r²SCAN run on non-crystalline In-Ga oxide of metal composition In:Ga = 3:1, In atom (bonded to 7 O; to 6 O without the defect; 3.99 Å from the defect) at interstitial H (charge -1; as H on metal; nearest metals In at 1.8 Å, In at 1.9 Å, In at 2.9 Å, In at 3.2 Å and In at 3.3 Å) (remark: not checked against measurements; a learned potential made the glass; usually not the lowest form at this charge; without the cell's charged background, about 0.2 eV higher per unit of positive charge; with the core hole its sign may differ) finished: In 1s binding energy shift without final-state effects, relative to the In average in the defect-free film = -0.06 eV, initial-state In 1s core-level binding energy shift relative to the same atom in the defect-free structure = -0.02 eV
r²SCAN run on non-crystalline In-Zn oxide of metal composition In:Zn = 2:1, In atom (bonded to 5 O; 3.74 Å from the defect) at interstitial H (charge -1; as H on metal; nearest metals Zn at 1.9 Å, In at 2.0 Å, Zn at 2.1 Å, Zn at 2.8 Å and In at 3.3 Å) (remark: not checked against measurements; a learned potential made the glass; usually not the lowest form at this charge; without the cell's charged background, about 0.2 eV higher per unit of positive charge; with the core hole its sign may differ) finished: In 1s binding energy shift without final-state effects, relative to the In average in the defect-free film = 0.15 eV, initial-state In 1s core-level binding energy shift relative to the same atom in the defect-free structure = -0.09 eV